Calculated properties

Task: estimate the harmonic transition-state theory on RPBE//rev-vdW-DF2 result for the splitting of surface-bound SiCl into adsorbed chlorine and silicon atoms on Mo(111) (remark: no saddle was found on the path).
Answer: log10 of the forward rate constant in s⁻¹ (200 °C) 13.0, log10 of the forward rate constant in s⁻¹ (300 °C) 13.1, log10 of the forward rate constant in s⁻¹ (400 °C) 13.1 and log10 of the backward rate constant in s⁻¹ (300 °C, per site at unit coverages) 4.0

Task: estimate the harmonic transition-state theory on optB88-vdW//rev-vdW-DF2 result for the dissociation of adsorbed NH₃ to adsorbed NH₂ and H on Ru(0001) with 1.9 preadsorbed acetylacetonate ligands per nm² (1.59 nm² cell, acac: acetylacetonate) (remark: the same calculation in rev-vdW-DF2 missed its lab check on clean surfaces' barriers; the barrier may be too high, as the path starts above the reactants' lowest state).
Answer: log10 of the forward rate constant in s⁻¹ (200 °C) -2.4, log10 of the forward rate constant in s⁻¹ (300 °C) 0.5, log10 of the forward rate constant in s⁻¹ (400 °C) 2.6 and log10 of the backward rate constant in s⁻¹ (300 °C, per site at unit coverages) 1.9